Computed values

## elemental phosphorus (P), two-dimensional (2D) nanosheet, biaxially strained in plane by +1.6%
MS2 results
E(ε) − E(0): 5.419 meV/atom
mean in-plane 2D stress (positive = tensile): 1.411 N/m